## (10-10) NdPt5 surface (P6/mmm), outermost layer a half layer of NdPt, subsurface Pt
r²SCAN results
surface energy: 1.85 J/m2

## (001) Y3Ni4Al2 surface (C2/m), outermost layer Y, subsurface Ni
r²SCAN results
surface energy: 1.33 J/m2

## (001) scheelite-type YVO4 surface, outermost layer 2 O, subsurface YV
r²SCAN results
surface energy: 0.85 J/m2

## (10-110) InSb2Te4 surface (R-3m), outermost layer Te, subsurface Sb
r2SCAN+rVV10 results
surface energy: 0.32 J/m2

## (101) PrOsPO surface (P4/nmm), outermost layer P, subsurface OsO
r²SCAN results
surface energy: 1.51 J/m2

## (11-20) MnCN2 surface (R-3m), outermost layer MnCN2, subsurface MnCN2
r²SCAN results
surface energy: 0.57 J/m2

## Fe10O11 (P-1), (100) surface, ending in O over Fe and FeO
r2SCAN+U results
surface energy: 0.89 J/m2

## (110) Cs2PdBi2 surface (Cmcm), outermost layer Cs, subsurface Bi and Cs
r2SCAN+rVV10 results
surface energy: 0.25 J/m2

## (130) BaAgScSe2S surface (Cmcm), outermost layer Ag, subsurface BaS
r²SCAN results
surface energy: 0.42 J/m2

## PtO (P42/mmc), (100) surface, ending in half a plane of PtO2 over Pt
r²SCAN results
surface energy: 1.31 J/m2

## CePdAs (P63/mmc), (10-10) surface, ending in half a plane of Ce over PdAs
r²SCAN results
surface energy: 1.44 J/m2

## (010) DyCrB4 surface (Pbam), outermost layer 2 B, subsurface Dy
r²SCAN results
surface energy: 3.08 J/m2

## (20-1) Sc3Zr2Co2 surface (C2/m), outermost layer Zr, subsurface Sc
r²SCAN results
surface energy: 1.59 J/m2

## (10-11) Zr3C surface (R-3m), outermost layer a half layer of Zr, subsurface Zr and C
r²SCAN results
surface energy: 1.90 J/m2

## (001) Bi3SbSe3 surface (P21/m), outermost layer BiSe2, subsurface 2 Bi
r2SCAN+rVV10 results
surface energy: 0.24 J/m2

## (10-10) LaRu3Si2 surface (P6/mmm), outermost layer a half layer of LaRu, subsurface Si
r²SCAN results
surface energy: 2.15 J/m2